Computed values

DFT (r2SCAN) run on Zr13Hg6N8 (P-3m1, trigonal) finished: bulk modulus B_0 = 150 GPa